Simulation summary

- cobaltous bromide, ultrathin sheet: PBE+U magnetization M 1.00 Bohr magnetons per atom